compound, case, method, remark, net Bader charge of the tellurium atom under attack [e], Bader charge q(O) of the leaving atom [e], net Bader charge on the reacting molecule's O [e], Bader charge on the transferred H atom [e]
non-crystalline TeO2, "reaction Te-O + H2O → Te-OH + H-O of one molecule with one Te-O bond, molecule alongside, prior to cleavage of one 2.11 Å bond chosen for its low-lying saddle point, between the attacked Te (bonded to 4 O) and the leaving O (bonded to 2 Te, angle at O 125°)", r2SCAN+rVV10, a learned potential made the glass, 2.36, -1.20, -1.31, 0.67